Calculated properties

| formula | symmetry | system | functional | remark | result | measured |
|---|---|---|---|---|---|---|
| InGa₂AlO₆ | Pna2₁ | - | r²SCAN+rVV10 | - | electron effective mass for density of states calculations 0.29 m_0; valence-band DOS effective mass 20.57 m_0; closest approach in energy of the next band to the lowest conduction band in the vicinity of the CBM 2.17 eV; electron effective mass in the lightest direction 0.29 m_0; energy of the next band above the CBM at the same k-point, relative to the CBM 2.43 eV; minimum eigenvalue of the hole effective-mass tensor 9.30 m_0 | - |
| wurtzite-derived zinc antimony nitride | - | - | r²SCAN+rVV10 | - | B0 152 GPa | - |
| Mn(SO₄)(SeO₃) | P3̄ | double counting: following, kelvin: 600 | r²SCAN+DMFT at 600 K | - | magnetic-ion PDOS normalized to the total DOS at the poorer DMFT gap edge (0 when the gap is absent or determined by a wide band) 20 % | - |
| Ti₃Al₂₅ (0001) | R3̄m | - | the study of adsorption in HSE06+D4 (starting from r²SCAN's structures) | - | HSE06+D4 adsorption energy of hydrogen 0.21 eV; HSE06+D4 adsorption energy of nitrogen -1.39 eV; hydrogen adsorption energy minus nitrogen adsorption energy using HSE06 with the D4 dispersion correction 1.60 eV | - |
| NiZn₃ | P6₃/mmc | - | DFT-r2SCAN | - | shear modulus μ 48 GPa; Young modulus 129 GPa | - |
| ruthenium diboride | C2/m | - | DFT-r2SCAN | - | magnetization M 0.0 Bohr magnetons per atom | - |
| InAl3N4 | I-42m | - | DFT-r2SCAN | - | enthalpy of formation -1.2 eV/atom | - |
| half-Heusler TiIrSb | - | - | DD-RSH-CAM with spin-orbit coupling | - | calculated DD-RSH-CAM Eg(min. direct) − Eg(fundamental) 0.84 eV | - |
| CuGaSiTe₄ (010) | Pc | slab: large | the study of adsorption in HSE06+D4 (starting from r²SCAN+rVV10's structures) | - | HSE06-D4 adsorption energy of CO -0.07 eV | - |
| ZrTaC₂ | R3̄m | - | DFT (LDA) | - | V/N 12 Å³/atom | - |
| Sb₂AsS₂ | C2/m | - | r²SCAN+D4 | - | volumetric mass density 5.15 g/cm³; ΔE vs. competing phases -8 meV per atom | density 5.21 g/cm³ (paakkonenite) |
| AcRuGe₃ | Pm3̄n | - | DFT-r2SCAN | - | enthalpy of formation -0.5 eV/atom | - |
| TaCo | R-3m | - | DFT-r2SCAN | - | B0 202 GPa | - |
| LiTaB₃ (0001) | R3̄m | - | r²SCAN+rVV10 | - | vacuum work function 3.2 eV | - |
| Cu₄Si₅O₁₂ | P4̄2₁c | - | DFT-r2SCAN | - | magnetization M 0.0 Bohr magnetons per atom | - |
| La₂Zr₄Al₃C₃ (010) | C2/m | - | DFT-r2SCAN | - | surface energy γ 1.7 J/m2 | - |
| Ir₂TiAl | P4/mmm | - | DFT-r2SCAN | - | shear modulus μ 122 GPa; Young modulus 314 GPa | - |
| GaAlTe₂ | P6̄m2 | - | optB86b-vdW | - | enthalpy of formation -0.3 eV/atom | - |
| Lu₂CoRuGa₂ | Pmc2₁ | - | DFT-r2SCAN | - | magnetization M 0.0 Bohr magnetons per atom | - |
| Ca3Al2Hf2SiO12 | I41/acd | site: Ca2 | r²SCAN+U, at the ground state's structure | - | estimated energy separation from the Ce³⁺ 5d state to the conduction band minimum 0.98 eV | - |
| LiYZr₁₅O₃₀ | P1 | - | DFT-r2SCAN | - | magnetization M 0.0 Bohr magnetons per atom | - |
| Ta₅Ni₂₁Pt₅Te₁₀ | I4̄ | - | DFT-r2SCAN | - | B0 61 GPa | - |
| Ba₃Pt₂TiO₉ | P6₃/mmc | - | DFT-r2SCAN | - | enthalpy of formation -2.3 eV/atom | - |
| Ac3AgSiSe7 | P63 | - | r²SCAN+rVV10 | - | EST (hole) 0.04 eV; hole polaron level above the VBM 0.35 eV | - |
| VW₄Bi | P4/nmm | - | DFT-r2SCAN | - | V/N 18 Å³/atom | - |
| CsCe12O24 | P-3m1 | - | DFT-r2SCAN | the magnetic order is undecided | maximum on-site magnetic moment 0.39 μB; spontaneous magnetization 0.02 T; absolute value of the spin polarization at EF 79 %; FM stabilisation energy against the most favourable competing order 0.0 meV per magnetic atom | - |
| Ni₄Ga₃Ge₄ | R3̄m | - | DFT (LDA) | - | V/N 14 Å³/atom | - |
| NaMgSbO₄ | Pnma | - | DFT-r2SCAN | - | magnetization M 0.0 Bohr magnetons per atom | - |
| Cs₄Rb₂MgV₂PoO₈ | P3̄m1 | - | an optimally tuned hybrid with spin-orbit coupling | - | calculated band gap Eg 3.0 eV | - |
| Ba₄Zr₃TiO₁₂ | P4/mmm | - | DFT-r2SCAN | - | V/N 14 Å³/atom | - |
| LaY3Hf2Ta2N10 | Pm | - | DFT-r2SCAN | - | B0 181 GPa | - |
| Rb₂Si₄O₉ | P31m | - | r²SCAN+rVV10 | - | volumetric mass density 2.81 g/cm³; cohesive energy 5.93 eV/atom | Rb2Si4O9 (amorphous): density 2.862 g/cm³ |